According to r²SCAN+rVV10, LaPt3Cu2 (P6/mmm, No. 191) (same cell size and shape as LaNi3Cu2) has a density of states within about 0.2 eV of the Fermi level of 0.440 states/eV per atom. According to r²SCAN+D3(BJ), V2S5 (P21/m) (-0.5% biaxial strain in the (001) plane) has a volume of 20.0 Å³/atom. According to HSE06 hybrid DFT, TiZnSi (Cmcm, No. 63) has an energy of formation of -0.37 eV/atom. According to mBEEF, Y4AsBi3 (Cmmm, No. 65) has a density of states within about 0.4 eV of the Fermi level of 0.145 states/eV per atom. At the r2SCAN meta-GGA level, In2Al2N3P (Cm, No. 8) shows a lattice constant a of 12.73 Å, a lattice constant b of 3.505 Å, a lattice constant c of 6.040 Å, a density of 4.901 g/cm³, a mean distance to the nearest neighbour of 2.020 Å and a β of the conventional cell of 116.3 °. According to DFT-LDA, Cd2HgS2Te (Imm2, No. 44) has a bulk modulus of 57 GPa. According to vdW-DF3-opt2, BaCuZnAl (R3m, No. 160) has a volume of 23.4 Å³/atom. According to DFT (PBEsol), Cs2PbZn2S4 (C2/m) has a static permittivity of 16.5. At the DFT (PBEsol) level, MoGaB4 (P6/mmm, No. 191) shows a resistivity times mean free path, ρλ (along c) of 9.354 10⁻¹⁶ Ω m². At the HSE06 hybrid DFT level, ZrCoZn (Cmcm) (+0.8% uniaxial strain along [001]) shows a computed band gap of 0.00 eV. At the r²SCAN+D3(BJ)-ATM level, lithium tantalate (C2/m, No. 12) shows a static permittivity of 24.0. When LiTaO3 (R3c) is measured, the static permittivity is 41. According to PET-OMat-S (machine-learned potential), CuAgZnSiTe4 (I-4, No. 82) has a transverse speed of sound in a polycrystal of 1.878 km/s and an elastic Debye temperature of 203.7 K.